r2SCAN meta-GGA gives an O atom (bonded to 2 In and 1 Ga; 3.99 Å from the defect) at an O vacancy (charge 0; the missing O was bonded to 3 In and 1 Zn; nearest metals Zn at 1.6 Å, In at 1.9 Å, In at 2.5 Å, In at 2.9 Å and In at 3.1 Å) in amorphous In-Ga-Zn-O (In:Ga:Zn = 3:1:2) (remark: not checked against measurements; a learned potential made the glass; it may ionize in a larger cell; with the core hole its sign may differ) a ΔE_B(O 1s, initial state) with respect to the pristine-film O average of 0.11 eV and a change in the atom's initial-state O 1s binding energy on introducing the defect of 0.09 eV.
r2SCAN meta-GGA gives an O atom (bonded to 2 In and 1 Ga; 3.24 Å from the defect) at an O vacancy (charge 0; the missing O was bonded to 2 In and 1 Ga; nearest metals In at 1.6 Å, In at 1.8 Å, In at 2.7 Å, Ga at 2.8 Å and Ga at 3.4 Å) in amorphous In-Ga-Zn-O (In:Ga:Zn = 2:1:1) (remark: not checked against measurements; a learned potential made the glass; with the core hole its sign may differ) a ΔE_B(O 1s, initial state) with respect to the pristine-film O average of 0.13 eV and a change in the atom's initial-state O 1s binding energy on introducing the defect of -0.31 eV.
r2SCAN meta-GGA gives an O atom (bonded to 1 In, 1 Ga and 2 Zn; 3.43 Å from the defect) at interstitial H (charge -1; as a hydroxyl; nearest metals Ga at 2.5 Å, Zn at 2.5 Å, In at 2.6 Å, In at 2.6 Å and Zn at 3.3 Å) in melt-quenched amorphous InGaZnO4 (quench rate 3 K/ps) (remark: not checked against measurements; a learned potential made the glass; it may ionize in a larger cell; metals trap two of the electrons, and in HSE06 such forms are almost never as stable as charge +1; without the cell's charged background, about 0.2 eV higher per unit of positive charge; with the core hole its sign may differ) a ΔE_B(O 1s, initial state) with respect to the pristine-film O average of 0.38 eV and a change in the atom's initial-state O 1s binding energy on introducing the defect of 0.04 eV.
r2SCAN meta-GGA gives an O atom (bonded to 1 In and 3 Zn; 3.58 Å from the defect) at an O vacancy (charge 0; the missing O was bonded to 1 In and 3 Zn; nearest metals In at 1.3 Å, Zn at 1.7 Å, Zn at 2.4 Å, Zn at 2.6 Å and Zn at 3.5 Å) in amorphous In-Zn oxide (In:Zn = 1:2) (remark: not checked against measurements; a learned potential made the glass; with the core hole its sign may differ) a ΔE_B(O 1s, initial state) with respect to the pristine-film O average of -0.48 eV and a change in the atom's initial-state O 1s binding energy on introducing the defect of -0.11 eV.
r2SCAN meta-GGA predicts that an O atom (bonded to 2 Ga and 2 Zn; 3.35 Å from the defect) at an O vacancy holding one H (charge -1; as H on metal; the missing O was bonded to 3 Ga; nearest metals In at 1.6 Å, Zn at 1.7 Å, In at 2.6 Å, Ga at 2.7 Å and Zn at 3.9 Å) in amorphous In-Ga-Zn oxide (In:Ga:Zn = 1:2:1) (remark: not checked against measurements; a learned potential made the glass; metals trap two of the electrons, and in HSE06 such forms are almost never as stable as charge +1; without the cell's charged background, about 0.2 eV higher per unit of positive charge; with the core hole its sign may differ) has a ΔE_B(O 1s, initial state) with respect to the pristine-film O average of 0.40 eV and a change in the atom's initial-state O 1s binding energy on introducing the defect of -0.18 eV.
r2SCAN meta-GGA predicts that an O atom (bonded to 2 Ga and 1 Zn; 3.44 Å from the defect) at interstitial H (charge -1; as H on metal; nearest metals Ga at 1.5 Å, Zn at 2.6 Å, Ga at 3.0 Å, Ga at 3.0 Å and Ga at 3.1 Å) in amorphous In-Ga-Zn-O (In:Ga:Zn = 1:3:2) (remark: not checked against measurements; a learned potential made the glass; usually not the lowest form at this charge; without the cell's charged background, about 0.2 eV higher per unit of positive charge; with the core hole its sign may differ) has a ΔE_B(O 1s, initial state) with respect to the pristine-film O average of 0.18 eV and a change in the atom's initial-state O 1s binding energy on introducing the defect of -0.02 eV.
r2SCAN meta-GGA predicts that an O atom (bonded to 1 In, 1 Ga and 1 Zn; 3.58 Å from the defect) at interstitial H (charge +1; as a hydroxyl; nearest metals In at 2.7 Å, In at 2.8 Å, In at 2.9 Å, In at 3.0 Å and In at 3.1 Å) in amorphous In-Ga-Zn-O (In:Ga:Zn = 4:1:1) (remark: not checked against measurements; a learned potential made the glass; includes a lasting rearrangement of the glass; without the cell's charged background, about 0.2 eV higher per unit of positive charge; with the core hole its sign may differ) has a ΔE_B(O 1s, initial state) with respect to the pristine-film O average of 0.06 eV and a change in the atom's initial-state O 1s binding energy on introducing the defect of -0.09 eV.
r2SCAN meta-GGA gives an O atom (bonded to 2 In, 1 Ga and 1 Zn; 3.94 Å from the defect) at an O vacancy holding one H (charge -1; as H on metal; the missing O was bonded to 1 In and 3 Zn; nearest metals Zn at 1.6 Å, Zn at 1.8 Å, In at 2.0 Å, Zn at 2.2 Å and Zn at 3.1 Å) in amorphous In-Ga-Zn-O (In:Ga:Zn = 5:1:6) (remark: not checked against measurements; a learned potential made the glass; it may ionize in a larger cell; metals trap two of the electrons, and in HSE06 such forms are almost never as stable as charge +1; without the cell's charged background, about 0.2 eV higher per unit of positive charge; with the core hole its sign may differ) a ΔE_B(O 1s, initial state) with respect to the pristine-film O average of 0.07 eV and a change in the atom's initial-state O 1s binding energy on introducing the defect of -0.01 eV.
r2SCAN meta-GGA gives an O atom (bonded to 1 In and 2 Ga; 2.48 Å from the defect) at an O vacancy holding two H (charge 0; as two H on metals; the missing O was bonded to 3 Ga; nearest metals Ga at 2.0 Å, Ga at 2.0 Å, Ga at 2.5 Å, Ga at 3.2 Å and Ga at 3.6 Å) in non-crystalline In-Ga oxide of metal composition In:Ga = 1:5 (remark: not checked against measurements; a learned potential made the glass; with the core hole its sign may differ) a ΔE_B(O 1s, initial state) with respect to the pristine-film O average of 0.24 eV and a change in the atom's initial-state O 1s binding energy on introducing the defect of -0.11 eV.
r2SCAN meta-GGA gives an O vacancy holding one H (charge +1) in amorphous In-Ga-Zn-O (In:Ga:Zn = 2:3:1) (remark: not checked against measurements; a learned potential made the glass; without the cell's charged background, about 0.2 eV higher per unit of positive charge; with the core hole its sign may differ; some sites include a lasting rearrangement of the glass) an initial-state O 1s BE shift (avg. over O within 4 Å of the defect vs. same atoms without it, avg. of 6 sites) of 0.09 eV, an initial-state O 1s BE shift (avg. over O within 4 Å of the defect vs. same atoms without it, min. of 6 sites) of -0.11 eV and an initial-state O 1s ⟨E_B(with defect) − E_B(without defect)⟩ over the same O atoms within 4 Å of the defect (maximum of 6 sites) of 0.39 eV.
r2SCAN meta-GGA gives an O atom (bonded to 3 Ga; to 4 Ga without the defect; 2.63 Å from the defect) at an O vacancy (charge +2; the missing O was bonded to 3 Ga; nearest metals Ga at 2.1 Å, Ga at 2.4 Å, Ga at 3.0 Å, Ga at 3.2 Å and Ga at 3.5 Å) in amorphous Ga2O3 (a-Ga2O3) (remark: not checked against measurements; a learned potential made the glass; the structure isn't a minimum in HSE06; includes a lasting rearrangement of the glass; without the cell's charged background, about 0.2 eV higher per unit of positive charge; with the core hole its sign may differ) a ΔE_B(O 1s, initial state) with respect to the pristine-film O average of 0.27 eV and a change in the atom's initial-state O 1s binding energy on introducing the defect of 0.08 eV.
r2SCAN meta-GGA predicts that an O atom (bonded to 2 In and 2 Zn; 3.09 Å from the defect) at an O vacancy holding one H (charge -1; as H on metal; the missing O was bonded to 1 In and 3 Zn; nearest metals In at 1.4 Å, Zn at 1.8 Å, Zn at 2.1 Å, Zn at 2.7 Å and Zn at 3.3 Å) in non-crystalline In-Zn oxide of metal composition In:Zn = 1:3 (remark: not checked against measurements; a learned potential made the glass; it may ionize in a larger cell; metals trap two of the electrons, and in HSE06 such forms are almost never as stable as charge +1; without the cell's charged background, about 0.2 eV higher per unit of positive charge; with the core hole its sign may differ) has a ΔE_B(O 1s, initial state) with respect to the pristine-film O average of 0.33 eV and a change in the atom's initial-state O 1s binding energy on introducing the defect of 0.01 eV.